formula; space group; system; method; remark; result
MnFeB2; I41md; -; MACE-MPA-0 (machine-learned potential); -; energy of mixing ΔE_mix (reference states: MnB and FeB, both in space group I41/amd) 6.944 meV per atom
Ag4Al5; P-1; Li_Ag (site 1 of 2), 1/16 substitution; r2SCAN+D3(BJ)-ATM; -; average DOS within approximately ±0.4 eV of the Fermi level 0.316 states/eV per atom
PdPS (palladium phosphide sulfide); P213; (001) facet, 8.7 Å slab; PBEsol; -; average DOS within approximately ±0.2 eV of the Fermi level 0.428 states/eV per atom
Hf4C2AsTe; P-6m2; -; HSE06; doubtful: it includes the strain energy of another functional's geometry; formation energy -1.0 eV/atom
ScPd2Ga; P63/mmc; (10-10) surface, 7.4 Å film; HSE06; -; calculated electronic band gap 0.0 eV
Sn2PtS6; C2/m; 2D form, 2 layers thick; HSE06+D3; -; IP 7.0 eV
ordered GaP0.5As0.5; -; slab model of the (110) surface, around 10 Å in thickness; HSE06; -; calculated lowest direct bandgap 1.194 eV
ZrAg2; I4/mmm; -; HSE06; -; "average DOS within approximately ±0.2 eV of the Fermi level 0.292 states/eV per atom; Fermi velocity averaged over the Fermi surface 2.902 10⁵ m/s"
RuCuAl4; P4/mmm; (101) facet, 13.4 Å slab; PBEsol; -; work function φ 4.3 eV
Ga6P3As2Sb; Pm; neutral F_i, cell size N_atoms = 24; r²SCAN; -; "calculated largest energy gap near the Fermi level 0.823 eV; calculated E_LUMO − E_HOMO 0.000 eV"
Mg5HfAu6; C2/m; (100) surface, 13.9 Å film; SG4; doubtful: it includes the strain energy of another functional's geometry; E_surf 1.0 J/m²
cubic Hf3N4; I-43d; Pd substituting for Hf, 4.17% Pd; vdW-DF-cx; doubtful: the moment doesn't fit the electron count, so bands are partly filled on this k-mesh; "total spin moment ms of the cell 0.694 μ_B; maximum site-projected spin moment 0.240 μ_B"
MgScPd4Sn2; R-3m; (11-20) facet, 6.8 Å slab; r2SCAN+SOC; doubtful; average DOS within approximately ±0.2 eV of the Fermi level 0.479 states/eV per atom
ScNiC2; -; slab model of the (100) surface, ≈8 Å thick, Ni → Fe substitution at the outermost Ni sites; PBEsol; -; "average DOS within approximately ±0.2 eV of the Fermi level 0.477 states/eV per atom; DOS spin polarization near EF -6.81 %; maximum site-projected spin moment 1.536 μ_B"
CuIn2; I41/acd; neutral V_Cu, 24-atom supercell, In-rich conditions; LDA; doubtful: it includes the strain energy of another functional's geometry; formation energy E_f 0.4 eV
Zr4ZnInC2; P-6m2; Cd_Zn, 1/4 substitution; SevenNet-l3i5 (machine-learned potential); -; substitutional energy 0.2 eV
Hf2NiCu3Al2; P3m1; (11-20) facet, 10.4 Å slab; GAM; -; average DOS within approximately ±0.2 eV of the Fermi level 0.613 states/eV per atom
ScRu2Ge2; I4/mmm; neutral Ru vacancy, 25-atom cell, from the pure elements; r²SCAN; -; formation energy E_f 1.1 eV
BaCaZn; P4/nmm; Ag_Zn, 1/8 substitution; r2SCAN+D4; -; substitutional energy 0.0 eV
VPt3; Pm-3m; Mg_Pt, x_Mg = 16.7%; r²SCAN; -; "average DOS within approximately ±0.4 eV of the Fermi level 0.742 states/eV per atom; DOS spin polarization near EF 78.38 %; total spin moment ms of the cell 4.279 μ_B; maximum site-projected spin moment 2.162 μ_B"
Ti2Rh2CoCuAl2; P-4m2; Ni_Co, 1/4 substitution; PBEsol; -; substitutional energy 0.1 eV
RhAsS; P213; (110) facet, 4.1 Å slab; LDA; doubtful: it includes the strain energy of another functional's geometry; E_surf 1.7 J/m²
Ti4Ag3AuZn8; I4/mmm; -; PBEsol; -; "mass per unit volume 8.394 g/cm³; average nearest-neighbour interatomic distance 2.759 angstrom; lattice constant a 7.961 angstrom; lattice constant c 7.710 angstrom; mean interatomic distance between gold and its 12 nearest neighbouring atoms 2.785 angstrom; mean interatomic distance between silver and its 12 nearest neighbouring atoms 2.786 angstrom"
Pd9CuBi2; P4/mmm; -; TM; -; average DOS within approximately ±0.4 eV of the Fermi level 0.665 states/eV per atom